Calculated properties

sapphire (alumina), V(Al)-C(Al) pair, charge 0, spin 1, about C1 symmetry, nucleus: Al with 6 O at 1.84 to 1.98 Å, 1.87 Å from the atom with the most spin; r2SCAN on HSE06 geometries (remark: the ground state is unsure; the isotropic part lacks core polarization); ²⁷Al isotropic hyperfine coupling constant -11.7 MHz; ²⁷Al anisotropic hyperfine constant b (A∥ = a + 2b) 0.44 MHz
wurtzite aluminum nitride (space group P6_3mc), V(Al)-B(Al) pair, charge -2, spin 1/2, about C1 symmetry, nucleus: Al with 4 N at 1.88 to 1.94 Å, 1.94 Å from the atom with the most spin; r2SCAN on HSE06 geometries (remark: the isotropic part lacks core polarization); ²⁷Al isotropic hyperfine coupling constant -29.5 MHz; ²⁷Al anisotropic hyperfine constant b (A∥ = a + 2b) 0.61 MHz